Computed values

1. intermetallic La<sub>3</sub>Ni<sub>4</sub>Cu<sub>2</sub> (C2/m): r²SCAN average QTAIM atomic volume of La 22.0 Å3, average QTAIM atomic volume of Ni 18.5 Å3, average QTAIM atomic volume of Cu 18.1 Å3
2. intermetallic Co<sub>4</sub>NiIr<sub>3</sub> (C2/m): r²SCAN elastic stiffness C46 -10.7 GPa
3. intermetallic MgGa<sub>6</sub>Sn (Amm2): r²SCAN bare intraband plasma frequency ħω_p 8.52 eV, minimum unscreened plasma energy over polarizations 7.60 eV, lowest plasmon energy 13.50 eV, quasi-static Q<sub>LSPR</sub> (−ε<sub>1</sub>/ε<sub>2</sub>) at 633 nm 1.9, solar-weighted absorptance of an optically thick sample 11 %, luminous transmittance T<sub>lum</sub> for a 10 nm thin film 10 %
4. intermetallic Zr<sub>2</sub>IrCu (Pmc2<sub>1</sub>): r²SCAN L* (CIELAB colour) 77, redness (a*) 1, b* (CIELAB color) 2, chroma C* 2
5. Na<sub>3</sub>Ag<sub>5</sub>Br<sub>8</sub> (sodium silver bromide) (R-3m): r²SCAN+rVV10 V/N 24 Å3/atom
6. DyY<sub>3</sub>V<sub>4</sub>O<sub>16</sub> (dysprosium yttrium vanadium oxide) (C222): r²SCAN hole mass along the b-axis 3.5 m₀, hole effective mass along c 3.5 m₀, hole mass along the a-axis 7.0 m₀
7. ScAg3 (Pm-3n): r²SCAN dip position in the reflection spectrum 420 nm, reflectivity at the bottom of the spectral dip 41 %
8. KSrCu<sub>2</sub>F<sub>8</sub> (potassium strontium copper fluoride) (I-4): HSE magnitude of the largest Cu magnetic moment within atomic spheres 0.81 Bohr magnetons
9. intermetallic Sc<sub>5</sub>Ru<sub>6</sub>Sn (Cmmm): r²SCAN ħω_p 4.76 eV, rms band velocity at the Fermi level 4.39 ×10⁵ m/s, ρ<sub>0λ</sub> product 10.5 ×10⁻¹⁶ Ω m², minimum unscreened plasma frequency 4.46 eV, maximum Drude plasma frequency 5.15 eV, figure of merit ρλ along the optimal transport axis 8.90 ×10⁻¹⁶ Ω m²
10. Pd<sub>8</sub>Al<sub>2</sub>Si (palladium aluminum silicide) (C2/m): r²SCAN spectral reflectance R(λ) at 450 nm 50 %, spectral reflectance R(λ) at 550 nm 57 %, spectral reflectance R(λ) at 633 nm 59 %, spectral reflectance R(λ) at 650 nm 59 %
11. Tl<sub>2</sub>TeBr<sub>6</sub> (P4/mnc): r²SCAN+rVV10 nearest-neighbour Te–Br distance 2.70 Å, nearest-neighbour Tl–Br distance 3.42 Å
12. Gd<sub>5</sub>Si<sub>4</sub> (gadolinium silicide) (Pnma): r²SCAN Si–Si nearest-neighbor distance 2.45 Å, nearest-neighbour Gd–Si distance 2.90 Å
13. intermetallic ZrRhAl<sub>5</sub> (P4/mmm): r²SCAN V/N 17 Å3/atom
14. Sc6In2BO (Fm-3m): r²SCAN ħω_p 2.18 eV, rms band velocity at the Fermi level 2.85 ×10⁵ m/s, ρ<sub>0λ</sub> product 30.3 ×10⁻¹⁶ Ω m²
15. RhCu3Al6 (Pnnm): r²SCAN mean Bader charge on rhodium atoms -4.09 e, mean Bader charge on copper atoms -1.32 e, mean Bader charge on aluminum atoms 1.34 e
16. ZnAu2SiTe4 (I-42m): r²SCAN+rVV10 spectral reflectance R(λ) at 450 nm 37 %, spectral reflectance R(λ) at 550 nm 35 %, spectral reflectance R(λ) at 633 nm 33 %, spectral reflectance R(λ) at 650 nm 33 %